| crystal | symmetry | functional | result |
|---|---|---|---|
| MgPd6Pb (101) | P4/mmm | RPA, on RPBE's structures | RPA adsorption energy of H -0.67 eV; RPA adsorption energy of CO -1.49 eV; atomic hydrogen adsorption energy minus CO adsorption energy within the random-phase approximation (RPA) 0.82 eV |
| Ti6InBi | Amm2 | r²SCAN | V/N 19 Å³/atom |